Simulation summary

formula, symmetry, case, theory, result
rhombohedral PdNi₃GeSi₃, R3, "Pd-site Au, on 1 of 4 sublattice sites", r2SCAN, a 6.468 Å; c lattice constant 8.292 Å; mean dopant–neighbour distance over the 13 closest atoms 2.729 Å; per-atom volume change ΔV/V0 1.438 %
rhombohedral Au₂Sn₃ (10-11), R-3c, film thickness 11.7 Å, PBEsol, density of states N(E) averaged over approximately EF ± 0.2 eV 0.461 states/eV per atom